OSbSe (space group I4/mmm)
functional: DFT (LDA)
remark: without LO-TO splitting
highest phonon wavenumber at q = 0 (without LO–TO splitting): 386 cm^-1

Cd3Mg2Se2Te3 (space group Imm2)
functional: DFT (r2SCAN)
remark: without LO-TO splitting
highest phonon wavenumber at q = 0 (without LO–TO splitting): 291 cm^-1

AlCaGa2Zn (space group I-4m2), +3% biaxial strain in the (001) plane, other dimensions held
functional: DFT (r2SCAN)
remark: without LO-TO splitting
highest phonon wavenumber at q = 0 (without LO–TO splitting): 263 cm^-1

Hf3O8Sn (space group P-43m)
functional: PET-OMAD-S (machine-learned potential)
remark: without LO-TO splitting
highest phonon wavenumber at q = 0 (without LO–TO splitting): 709 cm^-1

CuLa2LiSi2 (space group P-6m2)
functional: DFT-PBEsol
remark: without LO-TO splitting
highest phonon wavenumber at q = 0 (without LO–TO splitting): 467 cm^-1

Sn4SSeTe2 (space group R3m), +1.2% biaxial strain in the (11-20) plane
functional: PET-OMat-S (machine-learned potential)
remark: without LO-TO splitting
highest phonon wavenumber at q = 0 (without LO–TO splitting): 191 cm^-1

LaO4Sb (space group Cmmm)
functional: DFT (LDA)
remark: without LO-TO splitting
highest phonon wavenumber at q = 0 (without LO–TO splitting): 729 cm^-1

P3Sc6Se2Te (space group C2/m), on the lattice of Sc6As3TeSe2
functional: DFT-PBEsol
remark: without LO-TO splitting
highest phonon wavenumber at q = 0 (without LO–TO splitting): 349 cm^-1

As2La2O2PdZn (space group P-4m2), +0.8% biaxial strain in the (110) plane
functional: MACE-MPA-0 (machine-learned potential)
remark: without LO-TO splitting
highest phonon wavenumber at q = 0 (without LO–TO splitting): 403 cm^-1

AgAuMg6 (space group I4/mmm)
functional: DFT-PBEsol
remark: without LO-TO splitting
highest phonon wavenumber at q = 0 (without LO–TO splitting): 257 cm^-1

Mo3Nb5 (space group P4/mmm), +1% biaxial strain in the (100) plane
functional: DFT-PBEsol
remark: without LO-TO splitting
highest phonon wavenumber at q = 0 (without LO–TO splitting): 250 cm^-1

Mo4N4Zr (space group I4/m)
functional: DFT (r2SCAN)
remark: without LO-TO splitting
highest phonon wavenumber at q = 0 (without LO–TO splitting): 593 cm^-1